Calculated properties

TiV3O8 (titanium vanadium oxide) (space group #9)
functional: HSE
optical dielectric constant: 5.33
real part of the refractive index: 2.31
birefringence Δn: 0.095
sub-gap reflectivity R: 0.156
αel: 19.6 Å³ per formula unit

DyCl3 (dysprosium chloride) (space group #63), evaluated at temperature T = 600 K
functional: r2SCAN+rVV10
lattice component of thermal conductivity (κl): 1.6 W/mK
isotopically pure lattice thermal conductivity: 1.6 W/mK
lattice thermal conductivity κL for 100 nm grains: 1.3 W/mK
phonon thermal diffusivity: 0.90 mm²/s
constant-volume heat capacity: 1.74 MJ/(m³ K)
mode-heat-capacity-weighted average anharmonic linewidth as a percentage of frequency: 6.2